Simulation summary

Calculations on monoclinic La2ScAlO6 (C2/m) with DFT (PBEsol) yield a hole mass (harmonic mean over directions) of 1.443 m_e. With DFT (PBEsol), we obtain for a 2D sheet of Hf2ZrS3Se3 (uniaxial ε = +0.5% along the shortest lattice translation) a hole mass (harmonic mean over directions) of 0.191 m_e, an energy relative to the unstrained cell of 0.198 meV/atom and a uniaxial stress, positive in tension of 0.370 N/m. With LAK, we obtain for Pb4SnSeTe4 (Imm2) a hole mass (harmonic mean over directions) of 0.106 m_e. With DFT-LDA, we obtain for orthorhombic ordered Mg0.25Cd0.25Zn0.5O (Imm2) (remark: doubtful: the cells may differ in a second way, such as a distortion that only some of them made, so their differences needn't come from the stated change) a hole mass (harmonic mean over directions) of 1.181 m_e and an energy relative to the P4/mmm order of -4.702 meV/atom. With DFT (PBEsol), we obtain for Y3ScO6 (R3) (+1% biaxial strain in the (10-10) plane, other dimensions held) (remark: doubtful) a hole mass (harmonic mean over directions) of 2.529 m_e. Calculations on trigonal ordered WS1.75Se0.25 (P3m1) with PBE+D3(BJ) yield a hole mass (harmonic mean over directions) of 0.816 m_e. Calculations on monoclinic ordered Sn0.5Si0.5O2 (P2_1/c) with DFT (PBEsol) yield a hole mass (harmonic mean over directions) of 1.410 m_e. Calculations on tetragonal KYZr2O6 (P4/mmm) with r2SCAN meta-GGA yield a hole mass (harmonic mean over directions) of 1.615 m_e. Calculations on trigonal ordered In0.25Ga0.25Al0.5N (P3m1) with DFT (PBE) yield a hole mass (harmonic mean over directions) of 0.626 m_e. With DFT (PBEsol), we obtain for Mg3S2Se (P31m) a hole mass (harmonic mean over directions) of 0.661 m_e. With DFT-LDA, we obtain for GeZrO4 (P21/m) a hole mass (harmonic mean over directions) of 1.838 m_e. Calculations on La2TiO5 (Pnma) (-2% biaxial strain in the (001) plane) with r2SCAN meta-GGA yield a hole mass (harmonic mean over directions) of 2.362 m_e.